Al3PTe2 in I4/mmm
functional: HSE06
remark: doubtful: it relaxed to a cell whose proportions differ from the given one's by over 8%
bulk modulus: 30 GPa

Hf2PtPd in Amm2, orthorhombic
functional: PBEsol
bulk modulus: 178 GPa

SrMgZn2 in R3m, rhombohedral
functional: SevenNet-l3i5 (machine-learned potential)
bulk modulus: 30 GPa

Ag5Si in P-62m, hexagonal
functional: PBEsol
bulk modulus: 119 GPa

VS2IBr in P-1, triclinic
functional: rVV10
bulk modulus: 26 GPa

Nb7Pt in I4/mmm, tetragonal
functional: PBEsol
bulk modulus: 202 GPa

NaAgS in Cmme
functional: PBEsol
bulk modulus: 30 GPa

TaVPt6 in Cmmm, orthorhombic
functional: PET-OMat-S (machine-learned potential)
bulk modulus: 244 GPa

Ga4AlP4Sb in Imm2
functional: PBEsol
bulk modulus: 76 GPa

ZrScRh10 in C2/m, monoclinic
functional: PBEsol
bulk modulus: 242 GPa

TiW3B4 in Pmm2, orthorhombic
functional: PBEsol
bulk modulus: 327 GPa

SrLiAs in P63/mmc, hexagonal
functional: HISS
bulk modulus: 44 GPa

K2ThPbSeS3 in Pm
functional: PBEsol
bulk modulus: 38 GPa

W2MoS5Se in Cm, monoclinic
functional: PET-OMAD-S+D3(BJ) (machine-learned potential)
bulk modulus: 81 GPa

Rb4H3Cl in Pm-3m, cubic
functional: PBEsol
bulk modulus: 14 GPa

Ba2ZnCdSn2 in C2/m, monoclinic
functional: MACE-MPA-0 (machine-learned potential)
bulk modulus: 31 GPa